DFT results

LiSr3IrO6 (R-3c), +1% biaxial strain in the (0001) plane, other dimensions held / PBEsol / magnetic moment 0.2 Bohr magnetons per atom